r²SCAN+rVV10 with HSE06 band edges predicts that Fm-3m CaS(100) on P-4m2 AlInP2(001) [zincblende (100)] has a valence-band offset (film minus the substrate) of -1.38 eV and a conduction-band offset (film minus the substrate) of -0.173 eV. r²SCAN+rVV10 with HSE06 band edges gives a hexagonal ZnO(10-10)/tetragonal ZnF₂(110) heterostructure a valence-band offset (film minus the substrate) of 2.26 eV and a conduction-band offset (film minus the substrate) of -1.37 eV. r²SCAN+rVV10 with HSE06 band edges predicts that a hexagonal MoTe₂(0001)/tetragonal Ca₂ZnN₂(001) heterostructure has a valence-band offset (film minus the substrate) of -0.498 eV and a conduction-band offset (film minus the substrate) of -0.888 eV. r²SCAN+rVV10 with HSE06 band edges gives a 4H-CdBr₂(0001) [4H polytype]/orthorhombic Ag₂BaSnS₄(010) heterostructure a valence-band offset (film minus the substrate) of -2.50 eV and a conduction-band offset (film minus the substrate) of 0.0705 eV. r²SCAN+rVV10 with HSE06 band edges predicts that a cubic KCl(100)/chalcopyrite CuAlTe₂(001) heterostructure, coincidence cell 3 has a valence-band offset (film minus the substrate) of -1.25 eV and a conduction-band offset (film minus the substrate) of 3.23 eV. r²SCAN+rVV10 with HSE06 band edges gives Fm-3m RbI(100) on R-3m Cs2O(10-14), fit 3 a valence-band offset (film minus the substrate) of -2.53 eV and a conduction-band offset (film minus the substrate) of -0.192 eV. r²SCAN+rVV10 with HSE06 band edges predicts that an orthorhombic CaTiO₃(010)/triclinic HfZrO₄(001) [baddeleyite (001)] heterostructure has a valence-band offset (film minus the substrate) of 1.02 eV and a conduction-band offset (film minus the substrate) of -0.419 eV. r²SCAN+rVV10 with HSE06 band edges predicts that a cubic CaO(100)/hexagonal InGaO₃(10-12) heterostructure has a valence-band offset (film minus the substrate) of 1.39 eV and a conduction-band offset (film minus the substrate) of 3.40 eV. r²SCAN+rVV10 with HSE06 band edges predicts that F-43m CuI(110) on R-3m CuGaO2(01-12), fit 2 has a valence-band offset (film minus the substrate) of 0.745 eV and a conduction-band offset (film minus the substrate) of 0.861 eV. r²SCAN+rVV10 with HSE06 band edges predicts that a cubic BaZrO₃(110)/cubic Y₂Ti₂O₇(110) heterostructure has a valence-band offset (film minus the substrate) of 0.321 eV and a conduction-band offset (film minus the substrate) of 0.498 eV. r²SCAN+rVV10 with HSE06 band edges predicts that I4/mmm RbAgO(110) on Pnma GeSe(100) has a valence-band offset (film minus the substrate) of -0.402 eV and a conduction-band offset (film minus the substrate) of 1.15 eV. r²SCAN+rVV10 with HSE06 band edges gives Fm-3m BaF2(110) on P213 FeSi(110) a valence-band offset (film minus the substrate) of -4.99 eV and a conduction-band offset (film minus the substrate) of 2.39 eV. r²SCAN+rVV10 with HSE06 band edges predicts that a trigonal SiO₂(10-10)/rhombohedral LaAlO₃(11-20) heterostructure, coincidence cell 3 has a valence-band offset (film minus the substrate) of -1.76 eV and a conduction-band offset (film minus the substrate) of 0.865 eV. Experiment gives the interface of SiO2 with LaAlO3 a valence band offset of 2.5 eV (LaAlO3's edge is the higher). r²SCAN+rVV10 with HSE06 band edges predicts that Fm-3m Xe(100) on Pnma BaCeO3(010) has a valence-band offset (film minus the substrate) of -2.75 eV and a conduction-band offset (film minus the substrate) of 0.323 eV. r²SCAN+rVV10 with HSE06 band edges predicts that a cubic CaF₂(110)/tetragonal ZnSnP₂(100) heterostructure, coincidence cell 2 has a valence-band offset (film minus the substrate) of -3.19 eV and a conduction-band offset (film minus the substrate) of 4.59 eV. r²SCAN+rVV10 with HSE06 band edges predicts that Fm-3m CdO(100) on Pm-3m SrTiO3(100) has a valence-band offset (film minus the substrate) of 0.00128 eV and a conduction-band offset (film minus the substrate) of -2.46 eV. r²SCAN+rVV10 with HSE06 band edges gives a tetragonal HfO₂(100)/TiO₂(110) (P4₂/mnm) heterostructure a valence-band offset (film minus the substrate) of -0.460 eV and a conduction-band offset (film minus the substrate) of 2.47 eV. r²SCAN+rVV10 with HSE06 band edges gives a cubic CdF₂(111)/rock-salt LiF(100) heterostructure a valence-band offset (film minus the substrate) of 0.225 eV and a conduction-band offset (film minus the substrate) of -6.40 eV. r²SCAN+rVV10 with HSE06 band edges predicts that a hexagonal BeO(11-20)/cubic GaN(100) heterostructure, coincidence cell 2 has a valence-band offset (film minus the substrate) of -1.80 eV and a conduction-band offset (film minus the substrate) of 4.79 eV. r²SCAN+rVV10 with HSE06 band edges predicts that a monoclinic BiVO₄(010)/pyrochlore Gd₂Ti₂O₇(100) heterostructure (remark: 4f levels left out) has a valence-band offset (film minus the substrate) of 1.47 eV and a conduction-band offset (film minus the substrate) of 0.121 eV. r²SCAN+rVV10 with HSE06 band edges gives Fm-3m LiF(100) on I4/mmm Ba2SnO4(001) a valence-band offset (film minus the substrate) of -3.34 eV and a conduction-band offset (film minus the substrate) of 4.08 eV. r²SCAN+rVV10 with HSE06 band edges predicts that a cubic ZnS(110)/mullite-type Bi₂Al₄O₉(001) heterostructure has a valence-band offset (film minus the substrate) of 0.990 eV and a conduction-band offset (film minus the substrate) of 0.534 eV. r²SCAN+rVV10 with HSE06 band edges gives a hexagonal GaN(11-20)/rhombohedral NaNO₃(10-11) heterostructure a valence-band offset (film minus the substrate) of 2.23 eV and a conduction-band offset (film minus the substrate) of 0.299 eV. r²SCAN+rVV10 with HSE06 band edges predicts that an orthorhombic SrSnO₃(001)/zinc-blende BeTe(110) heterostructure has a valence-band offset (film minus the substrate) of -2.53 eV and a conduction-band offset (film minus the substrate) of -1.34 eV.